Computed values

According to r2SCAN with half a core hole, an O atom (neighbours Zn at 1.94 Å (which has 4 O), In at 2.05 Å (5 O), In at 2.06 Å (5 O)) in a-InGaZnO4 obtained at a quenching rate of 270 K ps⁻¹ (defect-free, quenched sample 2, 1 eV broadening, energy scale calibrated to ZnO's measured peak) (remark: not checked against measurements; a learned potential made the glass) has a σ_peak (O K-edge absorption, 1st of 4 peaks) of 0.84 Mb, a σ_abs at O K-edge peak 2 of 4 of 0.95 Mb, an absolute height of the 3rd of 4 oxygen K-edge absorption peaks of 0.56 Mb and an O K-edge absorption cross section at the 4th of 4 peaks of 0.52 Mb.